With DFT-PBEsol, we obtain for tetragonal Pd2TiTe2 [P-4m2] a net magnetization of 0.00 μ_B/atom.